CaBe3Co (Cmcm)
functional: DFT (PBE)
mean atomic volume: 13.3 Å³ per atom